CH2Cl⁺ formation from gas-phase CH2ClBr (e⁻ + CH2ClBr → CH2Cl⁺ + Br + 2e⁻) / CCSD(T)//ωB97X-D3(BJ) / thermochemical threshold energy at 0 K 11.39 eV
gas-phase ion-pair process e⁻ + Ir(CO)(NO) → Ir(CO)⁺ + NO⁻ + e⁻ / PBE0-D3(BJ)//ωB97X-D3(BJ) (remark: not checked against measurements) / thermochemical threshold energy at 0 K 10.95 eV
gas-phase dissociative electron attachment e⁻ + CH3CO → CMe + O⁻, parent molecule: acetyl radical / CCSD(T)//ωB97X-D3(BJ) (remark: not checked against measurements) / thermochemical threshold energy at 0 K 6.35 eV
the gas-phase dissociative electron attachment e⁻ + Nb(NEt2) → Nb⁻ + NEt2 / ωB97M-V//ωB97X-D3(BJ) (remark: not checked against measurements; an atom's spin-orbit lowering may be too small) / thermochemical threshold energy at 0 K 2.59 eV
the gas-phase dissociative ionization e⁻ + Mo(allyl) → Mo + allyl⁺ + 2 e⁻ / CCSD(T)//ωB97X-D3(BJ) (remark: not checked against measurements) / thermochemical threshold energy at 0 K 9.91 eV
electron-impact ion-pair formation from gas-phase NHCl giving NCl⁺ and H⁻ / r2SCAN-D4//ωB97X-D3(BJ) (remark: not checked against measurements) / thermochemical threshold energy at 0 K 13.53 eV
gas-phase DEA reaction POBr2 + e⁻ → POBr⁻ + Br / ωB97M-V//ωB97X-D3(BJ) (remark: not checked against measurements) / thermochemical threshold energy at 0 K -0.53 eV
gas-phase DEA reaction MoFCl4 + e⁻ → MoFCl3⁻ + Cl / ωB97M-V//ωB97X-D3(BJ) (remark: not checked against measurements) / thermochemical threshold energy at 0 K -0.84 eV